europium bismuth antimonide (Eu2BiSb2) in Immm, uniaxial strain ε = +2% along [010]
functional: BEEF-vdW
density of states within about 0.2 eV of the Fermi level: 1.310 states/eV per atom
spin polarisation near the Fermi level: 74.04 %
largest spin moment on one atom: 6.567 μB

ordered ZrSe0.5S0.5 in Ama2
functional: PET-OMat-S (machine-learned potential)
energy of formation: -1.34 eV/atom

magnesium cadmium zinc telluride (MgCd5ZnTe7) in R3m, uniaxial strain ε = -1% along [11-20]
functional: DFT-r2SCAN
lattice constant a: 4.584 Å
lattice constant c: 78.90 Å
density: 5.399 g/cm³
mean distance to the nearest neighbour: 2.784 Å
shortest distance from Te to its first shell of neighbours: 2.651 Å
longest distance from Te to its first shell of neighbours: 2.838 Å

indium bismuth selenide (InBi2Se4) in R-3m
functional: rVV10
bulk modulus: 41 GPa